Within r2SCAN+rVV10 with HSE06 band edges, a film of rhombohedral Ga2O3(0001) on cubic GeTe(111) is found to have an E_v(Ga2O3) - E_v(GeTe) of -4.02 eV and an E_c(Ga2O3) - E_c(GeTe) of 0.333 eV. the Ta(111)/monolayer MoSe2 contact was studied in r2SCAN+rVV10 with HSE06 band edges (remark: this method failed a lab check: a barrier's change between two contacts, against spectra), where its Schottky barrier Φ_n equals 0.726 eV and its Schottky barrier Φ_p equals 1.08 eV. Fd-3m ZrMo2(110) on Fm-3m Cu(110), fit 3 was studied in r2SCAN+rVV10, where its work of separation W_sep equals 3.79 J/m^2, its smallest cross-interface atomic separation equals 2.48 Å and its contact potential difference equals -0.573 eV. Within r2SCAN+rVV10 with HSE06 band edges, YPt3(100) on top of CuPN2(101) (remark: this method failed a lab check: a barrier's change between two metals on one substrate) is found to have a Schottky barrier Φ_n of 1.89 eV and a Schottky barrier Φ_p of 1.40 eV. P-6m2 MoP(10-11) on Fm-3m TiC(100) was studied in r2SCAN+rVV10, where its work of separation W_sep equals 3.20 J/m^2, its smallest cross-interface atomic separation equals 1.97 Å and its contact potential difference equals -0.130 eV. Within HSE06 + spin-orbit coupling, Si0.84375Ge0.15625/Si0.90625Ge0.09375 on Ge(110) is found to have an E_c(Si0.90625Ge0.09375) - E_c(Si0.84375Ge0.15625) of -0.0434 eV, an E_v(Si0.84375Ge0.15625) - E_v(Si0.90625Ge0.09375) of 0.0243 eV, a calculated E_g(Si0.84375Ge0.15625) of 0.830 eV and a calculated E_g(Si0.90625Ge0.09375) of 0.811 eV. the PdTe2/monolayer GaSe contact was studied in r2SCAN+rVV10 with HSE06 band edges (remark: this method failed a lab check: a barrier's change between two contacts, against spectra), where its Schottky barrier Φ_n equals 1.29 eV and its Schottky barrier Φ_p equals 1.69 eV. Within r2SCAN+rVV10 with HSE06 band edges, a film of RbLaO2(0001) on MoSe2(0001) is found to have an E_v(RbLaO2) - E_v(MoSe2) of 0.395 eV and an E_c(RbLaO2) - E_c(MoSe2) of 3.74 eV. Within r2SCAN+rVV10, Ag(100)/monoclinic Al2O3(100) (remark: this method failed a lab check: work of separation) is found to have a work of separation W_sep of 0.627 J/m^2. ZnSnAs2(110)/MgF2(101), lattice match 2 was studied in r2SCAN+rVV10, where its work of separation W_sep equals 0.272 J/m^2, its smallest cross-interface atomic separation equals 2.29 Å and its interfacial dipole equals -0.0438 eV. Within r2SCAN+rVV10, R-3m GaGeTe(0001) on Fm-3m K2Se(111) is found to have a work of separation W_sep of 0.178 J/m^2, a smallest cross-interface atomic separation of 3.50 Å and an interfacial dipole of 0.663 eV. Within r2SCAN+rVV10 with HSE06 band edges, Mo0.75W0.25S2 on MoTe2 is found to have an E_c(Mo0.75W0.25S2) - E_c(MoTe2) of -0.311 eV. Within r2SCAN+rVV10, the Cu(111)–β-YF3-type YF3(010) interface (remark: this method failed a lab check: a work of adhesion's change between two substrates) is found to have a work of separation W_sep of 0.390 J/m^2, a W_adh (upper limit 2 × metal surface energy) of 0.393 J/m^2 and a contact angle of 142 deg. Within r2SCAN+rVV10 with HSE06 band edges, a film of CaMg2Sb2(10-11) on MgO(100) is found to have an E_v(CaMg2Sb2) - E_v(MgO) of 2.92 eV and an E_c(CaMg2Sb2) - E_c(MgO) of -2.60 eV. Within r2SCAN+rVV10 with HSE06 band edges, a LaOCl/WSe2 van der Waals heterostructure (remark: this method failed a lab check: barrier for holes) is found to have an E_v(WSe2) - E_v(LaOCl) of 2.84 eV. F-43m CuCl(110) on I4mm BaSrTi2O6(110) [perovskite (100)] was studied in r2SCAN+rVV10 with HSE06 band edges, where its E_v(CuCl) - E_v(BaSrTi2O6) equals 0.991 eV and its E_c(CuCl) - E_c(BaSrTi2O6) equals 0.0490 eV.